First-principles data

formula & system & method & remark & result \\
\hline
aqueous cleavage of the Si-Si bond of Si(OH)-Si at a corner of a ten-atom cage cut from silicon and capped with H, as on a (111) face (a cluster model of silicon) by HF with H3O⁺ & explicit solvation by 3 extra waters, 1 molar etchant in preassociated form, associative channel, distinct from the lowest channel identified & ωB97M-V/SMD//B3LYP-D4 & this method missed its lab check & Gibbs free energy barrier at 25 °C (largest rise from the reactants or any preceding minimum) 112.3 kJ/mol \\
aqueous cleavage of the Si-C bond of Si(OH)F2-CH2SiH3 (a cluster model of SiC or SiCO) by HF with H3O⁺ & with 3 extra water molecules treated explicitly, 1 mol L⁻¹ preassembled etchant, via an associative pathway & PBE0-D3(BJ)/SMD//B3LYP-D4 & this method missed its lab check & Gibbs free energy barrier at 25 °C (largest rise from the reactants or any preceding minimum) 148.7 kJ/mol; log10(k_Eyring/s⁻¹) per bond at 25 °C with 1 mol/L pre-associated etchant -13.3 \\
the aqueous cleavage of the W-O bond of WO2(OH)-OWO2OH (a cluster model of WO3) by H3PO4 & 2 further explicit waters, etchant at 1 mol/L, an alternative to the lowest path found, a path on which the metal first binds the new group & LC-ωPBE-D3(BJ)/SMD//B3LYP-D4 & this method missed its lab check; rough, as a constrained structure stands in for a saddle; the metal has fewer neighbors than in many solids, so may react far more easily than its film; the metal may hold too few waters; ωB97M-V's barriers on metals are below measured ones; forms with a further bridge, which can be much lower, were left out & Gibbs free energy barrier at 25 °C (largest rise from the reactants or any preceding minimum) 42.2 kJ/mol \\
SiF3–NHCH3 + H3O⁺(aq) (Si–N acid hydrolysis, SiCN cluster model) & 3 additional explicit H₂O, etchant at 1 mol L⁻¹, associative reaction path & ωB97M-V/C-PCM//B3LYP-D4 & this method missed its lab check; probably too high, as the hydronium must stay beside the bond; ωB97M-V's Si-N barriers are far below those from measured etch rates & Gibbs free energy barrier at 25 °C (largest rise from the reactants or any preceding minimum, including off-path minima) 69.0 kJ/mol; common logarithm of the transition-state theory (TST) rate per bond per second in 1 molar etchant at 25 °C 0.7 \\
aqueous cleavage of the Si-O bond of Si(OH)3-OB(OH)3⁻ (a cluster model of borosilicate glass) by H3PO4 with H3O⁺ & associative (A) path, second alternative to the lowest found, 3 added explicit waters, 1 M preassembled etchant & LC-ωPBE-D3(BJ)/SMD//B3LYP-D4 & this method missed its lab check & Gibbs free energy barrier at 25 °C (largest rise from the reactants or any preceding minimum) 54.5 kJ/mol \\
breaking of the Si-O bond in a cluster model of SiO2, SiF3-OSi(OH)3, on reaction with HF2⁻ in the aqueous phase & associative path, 1 extra explicit water, 1 M etchant & ωB97M-V/SMD//B3LYP-D4 & this method missed its lab check; with so few waters the barrier may be far off & Gibbs free energy barrier at 25 °C (largest rise from the reactants or any preceding minimum) 32.4 kJ/mol; common logarithm of the transition-state theory (TST) rate per bond per second in 1 molar etchant at 25 °C 7.1 \\
Si–C bond cleavage by HF in the low-k organosilicate cluster model Si(OH)3-CH3 in aqueous solution & 2 additional explicit H₂O, etchant at 1 mol L⁻¹, associative reaction path & LC-ωPBE-D3(BJ)/SMD//B3LYP-D4 & this method missed its lab check & Gibbs free energy barrier at 25 °C (largest rise from the reactants or any preceding minimum) 173.7 kJ/mol; common logarithm of the transition-state theory (TST) rate per bond per second in 1 molar etchant at 25 °C -17.6 \\
aqueous-phase oxidation of Si(GeH3)(OH)F-GeH3 (a cluster representing SiGe) at the Si-Ge bond by the HO2⁻ ion & 3 extra explicit H2O, [etchant] = 1 M, multistep oxidation pathway & ωB97M-V/SMD//B3LYP-D4 & this method missed its lab check; ωB97M-V's barriers for Ge and SiGe are far above those from measured etch rates & Gibbs free energy barrier at 25 °C (largest rise from the reactants or any preceding minimum) 45.9 kJ/mol; common logarithm of the transition-state theory (TST) rate per bond per second in 1 molar etchant at 25 °C 4.7 \\
Si-Si oxidation in the SiH2(SiH3)-SiH3 silicon cluster model by H2O2(aq) & 4 extra explicit H2O, [etchant] = 1 M, multistep oxidation pathway & PBE0-D3(BJ)/SMD//B3LYP-D4 & this method missed its lab check & Gibbs free energy barrier at 25 °C (largest rise from the reactants or any preceding minimum) 108.9 kJ/mol; common logarithm of the transition-state theory (TST) rate per bond per second in 1 molar etchant at 25 °C -6.3 \\
reaction of the ZrO2 model cluster Zr(OH)3-OZr(OH)3 with HF2⁻ and NH4⁺ in water that breaks the Zr–O bond & +3 explicit H2O, 1 M etchant in already associated form, alternative to the lowest route found, entering ligand binds the metal first & ωB97M-V/SMD//B3LYP-D4 & this method missed its lab check; the metal has fewer neighbors than in many solids, so may react far more easily than its film; the metal may hold too few waters; ωB97M-V's barriers on metals are below measured ones; forms with a further bridge, which can be much lower, were left out & Gibbs free energy barrier at 25 °C (largest rise from the reactants or any preceding minimum) 47.7 kJ/mol \\
aqueous cleavage of the Si-O bond of Si(SiH3)3-OH (a cluster model of silicon) by OH⁻ & 3 additional explicit H₂O, etchant at 1 mol L⁻¹, associative reaction path & PBE0-D3(BJ)/SMD//B3LYP-D4 & this method missed its lab check & Gibbs free energy barrier at 25 °C (largest rise from the reactants or any preceding minimum) 60.7 kJ/mol; common logarithm of the transition-state theory (TST) rate per bond per second in 1 molar etchant at 25 °C 2.2 \\
the aqueous cleavage of the Si-N bond of Si(NH2)(OH)2-NH2 (a cluster model of silicon nitride) by H2F3⁻ & 3 further explicit waters, etchant at 1 mol/L, associative path & DLPNO-CCSD(T)/CBS//B3LYP-D4 plus ωB97M-V/SMD solvation & this method missed its lab check; ωB97M-V's Si-N barriers are far below those from measured etch rates & Gibbs free energy barrier at 25 °C (largest rise from the reactants or any preceding minimum) 36.6 kJ/mol; common logarithm of the transition-state theory (TST) rate per bond per second in 1 molar etchant at 25 °C 6.4 \\
aqueous-phase Si–N bond breaking by H3PO4 in silicon nitride modeled by the Si(OH)3-NHSiH3 cluster & no extra explicit H2O, [etchant] = 1 M, associative mechanism & DLPNO-CCSD(T)/CBS//B3LYP-D4 plus ωB97M-V/SMD solvation & this method missed its lab check; ωB97M-V's Si-N barriers are far below those from measured etch rates & Gibbs free energy barrier at 25 °C (largest rise from the reactants or any preceding minimum) 34.8 kJ/mol; common logarithm of the transition-state theory (TST) rate per bond per second in 1 molar etchant at 25 °C 6.7 \\
the aqueous cleavage of the Ge-Ge bond of GeH3-GeH3 (a cluster model of germanium) by water (helped by H3PO4) & 3 further explicit waters, etchant at 1 mol/L, an alternative to the lowest path found, direct path with no adduct & r2SCAN-D4/SMD//B3LYP-D4 & this method missed its lab check; ωB97M-V's barriers for Ge and SiGe are far above those from measured etch rates & Gibbs free energy barrier at 25 °C (largest rise from the reactants or any preceding minimum) 172.7 kJ/mol \\
breaking of the Si-O bond in a cluster model of SiO2, SiF3-OSiH3, on reaction with F⁻ in the aqueous phase & 4 additional explicit H₂O, etchant at 1 mol L⁻¹, associative reaction path & ωB97M-V/C-PCM//B3LYP-D4 & this method missed its lab check & Gibbs free energy barrier at 25 °C (largest rise from the reactants or any preceding minimum) 38.7 kJ/mol; common logarithm of the transition-state theory (TST) rate per bond per second in 1 molar etchant at 25 °C 6.0 \\
the aqueous cleavage of the Ge-O bond of GeF3-OSi(OH)3 (a cluster model of a silicate of Ge) by HCl & 3 further explicit waters, etchant at 1 mol/L, its parts already together, an alternative to the lowest path found, associative path & r2SCAN-D4/SMD//B3LYP-D4 & this method missed its lab check; rough, as a constrained structure stands in for a saddle & Gibbs free energy barrier at 25 °C (largest rise from the reactants or any preceding minimum) 30.3 kJ/mol \\
the aqueous cleavage of the Si-N bond of SiF3-NHSi(CH3)3 (a cluster model of SiCN) by HF2⁻ & 3 further explicit waters, etchant at 1 mol/L, an alternative to the lowest path found, associative path & LC-ωPBE-D3(BJ)/SMD//B3LYP-D4 & this method missed its lab check; rough, as a constrained structure stands in for a saddle; ωB97M-V's Si-N barriers are far below those from measured etch rates & Gibbs free energy barrier at 25 °C (largest rise from the reactants or any preceding minimum) 41.5 kJ/mol \\
aqueous cleavage of the Si-O bond of Si(CH3)2-O in the ring Si(CH3)2O(SiH2O) (a cluster model of a low-k organosilicate) by acid hydrolysis with H3O⁺ & 3 additional explicit H₂O, etchant at 1 mol L⁻¹, associative reaction path & PBE0-D3(BJ)/SMD//B3LYP-D4 & this method missed its lab check; probably too high, as the hydronium must stay beside the bond & Gibbs free energy barrier at 25 °C (largest rise from the reactants or any preceding minimum) 49.6 kJ/mol; common logarithm of the transition-state theory (TST) rate per bond per second in 1 molar etchant at 25 °C 4.1 \\
Si–Si bond scission by HF2⁻ in water for the silicon model cluster SiF3–SiH2F & 3 additional explicit H₂O, etchant at 1 mol L⁻¹, associative reaction path & PBE0-D3(BJ)/SMD//B3LYP-D4 & this method missed its lab check & Gibbs free energy barrier at 25 °C (largest rise from the reactants or any preceding minimum) 64.7 kJ/mol; common logarithm of the transition-state theory (TST) rate per bond per second in 1 molar etchant at 25 °C 1.5 \\
aqueous cleavage of the Si-N bond of Si(SiH3)3-NHSiH3 (a cluster model of silicon-rich nitride) by acid hydrolysis with H3O⁺ & 3 additional explicit H₂O, etchant at 1 mol L⁻¹, associative reaction path & ωB97M-V/SMD//B3LYP-D4 & this method missed its lab check; rough, as its top isn't a saddle; ωB97M-V's Si-N barriers are far below those from measured etch rates & Gibbs free energy barrier at 25 °C (largest rise from the reactants or any preceding minimum) 39.7 kJ/mol; common logarithm of the transition-state theory (TST) rate per bond per second in 1 molar etchant at 25 °C 5.8; Eyring log(k2/M⁻¹ s⁻¹) per bond at 25 °C and infinite dilution 5.8 \\
hydrolytic cleavage of the silicon–oxygen bond of the SiO2 model compound Si(OSiH3)2(OH)-OH by H2O in an aqueous medium & in pure water, 3 extra waters treated explicitly, associative pathway other than the most favorable one found & PBE0-D3(BJ)/SMD//B3LYP-D4 & this method missed its lab check & Gibbs free energy barrier at 25 °C (largest rise from the reactants or any preceding minimum) 85.6 kJ/mol \\
the aqueous cleavage of the Si-O bond of SiF3-OAl(OH)2(H2O) (a cluster model of a silicate of Al) by HF2⁻ & 3 further explicit waters, etchant at 1 mol/L, associative path & LC-ωPBE-D3(BJ)/SMD//B3LYP-D4 & this method missed its lab check; another path, with a much lower barrier, may be taken instead; the metal has fewer neighbors than in many solids, so may react far more easily than its film; the metal may hold too few waters; forms with a further bridge, which can be much lower, were left out & Gibbs free energy barrier at 25 °C (largest rise from the reactants or any preceding minimum) 46.8 kJ/mol; common logarithm of the transition-state theory (TST) rate per bond per second in 1 molar etchant at 25 °C 4.6 \\
the aqueous oxidation of the Ge-Ge bond of GeH2(GeH3)-GeH3 (a cluster model of germanium) by H2O2 & 1 further explicit water, etchant at 1 mol/L, one-step oxidation & ωB97M-V/SMD//B3LYP-D4 & this method missed its lab check; ωB97M-V's barriers for Ge and SiGe are far above those from measured etch rates & Gibbs free energy barrier at 25 °C (largest rise from the reactants or any preceding minimum) 181.5 kJ/mol; common logarithm of the transition-state theory (TST) rate per bond per second in 1 molar etchant at 25 °C -19.0; Eyring log(k2/M⁻¹ s⁻¹) per bond at 25 °C and infinite dilution -19.0 \\
Si-O bond breaking in silicon oxynitride (modeled by the cluster Si(NH2)(OH)2-OSiH3) by H2O with assistance from H3PO4 in aqueous solution & 3 additional explicit H₂O, etchant at 1 mol L⁻¹, associative reaction path & r2SCAN-D4/SMD//B3LYP-D4 & this method missed its lab check; probably overstates the barrier, as another protonated group would leave first; rough, as its top isn't a saddle & Gibbs free energy barrier at 25 °C (largest rise from the reactants or any preceding minimum, including off-path minima) 50.7 kJ/mol; common logarithm of the transition-state theory (TST) rate per bond per second in 1 molar etchant at 25 °C 3.9 \\